HSE06 hybrid DFT predicts that Pb substituting for Na in KNaTa2O6 (Fm-3m) (1 in 4) (remark: doubtful: it includes the strain energy of another functional's geometry) has a ΔE_sub of 2.91 eV.

r2SCAN meta-GGA gives La replacing Y (14-fold site) in Y-Ru-Pt compound Y4RuPt3 (P4/mmm) (1 in 16) a ΔE_sub of 0.52 eV.

DFT-LDA gives Cd replacing Sn (next to 3 Au and 1 Sb) in gold tin antimonide (Au2Sn2Sb) (Cmc21) (1 in 12) (remark: doubtful: it includes the strain energy of another functional's geometry) a ΔE_sub of 0.11 eV.

HSE06 hybrid DFT gives Sn replacing In (site 2 of 2) in Mg-Pt-In compound Mg12PtIn3 (P4/mmm) (1 in 6) (remark: doubtful: it includes the strain energy of another functional's geometry) a ΔE_sub of -0.17 eV.

DFT (PBEsol) gives Sc replacing Ti in ordered Zr0.2Ti0.8 (C2/m) (1 in 24) a ΔE_sub of 0.22 eV.

DFT (PBEsol) gives S replacing I in BaH4I2O2 (C2/c) (1 in 8) a ΔE_sub of 2.44 eV.

OFR2 predicts that Ge replacing Al (site 4 of 7) in Ru-Pt-Ag-Al compound Ru2Pt5AgAl7 (Cm) (1 in 21) (remark: doubtful: it includes the strain energy of another functional's geometry) has a ΔE_sub of 0.63 eV.

HSE06 hybrid DFT predicts that Br substituting for Se (site 2 of 2) in Pb8S3Se4Te (P4/mmm) (1 in 8) (remark: doubtful: it includes the strain energy of another functional's geometry) has a ΔE_sub of 0.44 eV.